DFT results

Calculations on the (100) surface of orthorhombic Ru₃PtNi₂ (#51) (film 3.7 angstroms in thickness) with HSEsol yield a work function φ of 5.12 eV.

With HSEsol, we obtain for cubic CoSiGe (#216) a calculated band gap E_g of 0.00 eV.

With PBEsol, we obtain for the (100) surface of orthorhombic Au₂Ag₃ (#43) (film 9.7 angstroms in thickness) (remark: doubtful: the cells may differ in a second way, such as a distortion that only some of them made, so their differences needn't come from the stated change) a surface formation energy of 0.84 J/m2.

With HSE06, we obtain for Nb substituting for Ta in TiTaGe (I4/mmm) (1 in 10) an energy of substitution of -0.23 eV.

With r2SCAN+rVV10, we obtain for tetragonal Fe₂IrCo₅ (#139) a DOS within ~0.4 eV of E_F of 0.669 states/eV per atom, a spin polarisation of the electronic states near the Fermi level of -62.87 % and a maximum atom-resolved spin moment of 2.997 Bohr magnetons.

Calculations on the (001) surface of cubic HfGe (#225) (film 16.1 angstroms in thickness) with r2SCAN+SOC yield a work function φ of 4.42 eV.

Calculations on tetragonal TiCoNi₂Al₄ (#123) with r²SCAN yield a lattice parameter a of 3.952 Å and a lattice parameter c of 6.521 Å.

Calculations on Pb2Ta15O32 (R-3) with PBEsol yield a heat of formation of -2.63 eV/atom.

Calculations on a neutral S self-interstitial in rhombohedral Mn₂Cr₃AlS₈ (#166) (supercell size: 28 atoms) with SOGGA11 yield a net μ_spin per cell of 2 Bohr magnetons and a maximum atom-resolved spin moment of 4.171 Bohr magnetons.

With r²SCAN, we obtain for the (110) surface of tetragonal MgBeSe₂ (#122) (film 4.0 angstroms in thickness) a surface formation energy of 0.41 J/m2.

With mBEEF, we obtain for a P atom occupying a S lattice site (5-fold site) in cubic Ba₆ZrS₈ (#225) (on 1 of 16 sublattice sites) a net μ_spin per cell of 1.009 Bohr magnetons and a maximum atom-resolved spin moment of 0.326 Bohr magnetons.

Calculations on the (112̄0) surface of hexagonal YSeF (#194) (film 9.9 angstroms in thickness) with r2SCAN+SOC yield an E_vac − E_VBM of 6.44 eV.